{"compound": "Cl1 Ga1 Zr1", "space_group": "P4/nmm, #129", "method": "r2SCAN meta-GGA", "calculated band gap E_g [eV]": 0.00}
{"compound": "CuAsTe", "space_group": "Pnma", "method": "r²SCAN+rVV10", "calculated band gap E_g [eV]": 0.00}
{"compound": "As2 Ge4 Te1", "space_group": "R-3m, #166", "method": "r²SCAN+D4", "calculated band gap E_g [eV]": 0.00}
{"compound": "Cu2 K1 S4 Si1", "space_group": "Pbcm, #57", "method": "HSE06 hybrid DFT", "calculated band gap E_g [eV]": 1.03}
{"compound": "Al1 Na5 O4", "space_group": "Pmmn, #59", "method": "GW (G₀W₀@r²SCAN)", "calculated band gap E_g [eV]": 5.49}
{"compound": "Ba4O3(O2)", "space_group": "R-3m", "method": "HSE06 hybrid DFT", "calculated band gap E_g [eV]": 3.71}
{"compound": "As24 Ga22 Zn1 Zr1", "space_group": "I-4m2, #119", "method": "r2SCAN meta-GGA", "calculated band gap E_g [eV]": 0.78}
{"compound": "B5 La1 Mg1 O10", "space_group": "P21/c, #14", "method": "HSE06 hybrid DFT", "calculated band gap E_g [eV]": 7.80}